First-principles data

- orthorhombic Ti3Mo2WGe2Si (Amm2, no. 38): HSE06 hybrid DFT volume 15.3 Å³ per atom